Task: estimate the r²SCAN result for Y2MoRu3 [R-3m].
Answer: mean Bader charge (Y) 1.59 e, mean Bader charge (Mo) 0.12 e and mean Bader charge (Ru) -1.10 e

Q: What does r²SCAN give for Sr2AuSi2 [C2/m]?
A: The absorption of a small sphere in water (400 to 700 nm) is 15 μm²/μm³ and the absorption of a small sphere in water (700 to 1350 nm) is 7.4 μm²/μm³.